Simulation summary

hybrid DFT (HSE06) gives the point defect Cu_i in zinc-blende Si0.5Ge0.5 (an ordered alloy, charge 0, spin 1/2, about Td symmetry, nucleus: Ge with 4 Si at 2.40 to 2.43 Å and 1 Cu at 2.80 Å, 2.8 Å from the atom with the most spin, mean of 6 alike) (remark: probably depends on the cell's size; the isotropic part lacks core polarization) a ⁷³Ge isotropic HF parameter a of -12.3 MHz and a ⁷³Ge axial hyperfine parameter b (defined by A∥ = a + 2b) of -0.10 MHz.